Calculated properties

Q: What does PBEsol give for SrZnRuO4 [I4mm, no. 107]?
A: The volume is 12.4 Å³ per atom.